Calculated properties

Si vacancy near the interface of SiO2 on the polar faces of 4H-SiC (model 4), 3.8 Å from the SiO2/4H-SiC(000-1) interface (C face, interface 2), on the SiC side, site bonded to 4 C | DFT-r2SCAN (remark: one site in one model; the defect moves or rebonds away from this site; the same calculation in HSE06 missed its lab check) | E(+2/+1) − EV in terms of the 4H-SiC valence band edge: 0.86 eV | E(+1/0) − EV in terms of the 4H-SiC valence band edge: 1.65 eV | E(0/-1) − EV in terms of the 4H-SiC valence band edge: 1.19 eV